Sc₅CuSe₆S₂ (space group No. 160)
functional: HSE06
computed electronic band gap: 1.9 eV